Within ωB97M-V//ωB97X-D3(BJ), gas-phase In-atom loss from the In(PH3)⁺ cation to form PH3⁺ (remark: not checked against measurements) is found to have a reaction energy for dissociation at 0 K of 4.69 eV.
Within ωB97M-V//ωB97X-D3(BJ), the gas-phase dissociation Hf(tBu)Cl3⁺ → HfCl3⁺ + tBu (remark: not checked against measurements) is found to have a reaction energy for dissociation at 0 K of 2.56 eV.
Within ωB97M-V//ωB97X-D3(BJ), formation of the Cl⁺ fragment ion from gaseous GeCl2(C2H4)⁺ by neutral loss of GeCl(C2H4) (remark: not checked against measurements) is found to have a reaction energy for dissociation at 0 K of 7.74 eV.
the unimolecular decomposition WSCl3⁻ → S⁻ + WCl3 in vacuum was studied in ωB97M-V//ωB97X-D3(BJ) (remark: not checked against measurements), where its reaction energy for dissociation at 0 K equals 5.26 eV.
the gas-phase dissociation NiCp⁺ → Ni + Cp⁺ was studied in ωB97M-V//ωB97X-D3(BJ) (remark: not checked against measurements; unsure, as CCSD(T) disagrees), where its reaction energy for dissociation at 0 K equals 4.32 eV.
the gas-phase dissociation Si(GeH3)Cl3⁻ → Si(GeH3)Cl2 + Cl⁻ was studied in ωB97M-V//ωB97X-D3(BJ) (remark: not checked against measurements), where its reaction energy for dissociation at 0 K equals 1.67 eV.
Within ωB97M-V//ωB97X-D3(BJ), the gas-phase dissociation MoO2(OMe)2⁻ → MoO2(OMe)⁻ + OCH3 (remark: not checked against measurements) is found to have a reaction energy for dissociation at 0 K of 3.59 eV.
the gas-phase dissociation Ru(CO)3⁺ → Ru(CO)2⁺ + CO was studied in ωB97M-V//ωB97X-D3(BJ) (remark: not checked against measurements; unsure, as CCSD(T) disagrees), where its reaction energy for dissociation at 0 K equals 1.58 eV.
I loss from SeI2⁺ to give SeI⁺ in the gas phase was studied in ωB97M-V//ωB97X-D3(BJ) (remark: not checked against measurements), where its reaction energy for dissociation at 0 K equals 1.67 eV.
the gas-phase dissociation AuMe(C2H4)⁻ → AuMe⁻ + C2H4 was studied in ωB97M-V//ωB97X-D3(BJ) (remark: not checked against measurements), where its reaction energy for dissociation at 0 K equals 0.75 eV.
the gas-phase dissociation ZnCl2(NH3)⁻ → ZnCl(NH3) + Cl⁻ was studied in ωB97M-V//ωB97X-D3(BJ) (remark: not checked against measurements), where its reaction energy for dissociation at 0 K equals 1.53 eV.
Within ωB97M-V//ωB97X-D3(BJ), formation of separated GeCl2⁻ and NH3 from the weakly bound fragment complex GeCl2(NH3)⁻ in the gas phase (remark: not checked against measurements) is found to have a reaction energy for dissociation at 0 K of 0.26 eV.
the gas-phase dissociation WO(OMe)2⁻ → WO(OMe)⁻ + OCH3 was studied in ωB97M-V//ωB97X-D3(BJ) (remark: not checked against measurements; a ground state's spin is unsure), where its reaction energy for dissociation at 0 K equals 3.89 eV.
Within ωB97M-V//ωB97X-D3(BJ), the gas-phase dissociation HfF3(NMe2)⁺ → HfF3 + NMe2⁺ (remark: not checked against measurements; a structure keeps a stray imaginary mode; a ground state's spin is unsure; the ion is taken intact, though it has a lower isomer) is found to have a reaction energy for dissociation at 0 K of 4.42 eV.
Within ωB97M-V//ωB97X-D3(BJ), the dissociation of AsH2(NH2)⁺ into AsH2 and NH2⁺ in the gas phase (remark: not checked against measurements) is found to have a reaction energy for dissociation at 0 K of 5.14 eV.
Within ωB97M-V//ωB97X-D3(BJ), the gas-phase dissociation SnF4(NH3)⁺ (in loosely held pieces) → SnF4⁺ + NH3 (remark: not checked against measurements) is found to have a reaction energy for dissociation at 0 K of 4.46 eV.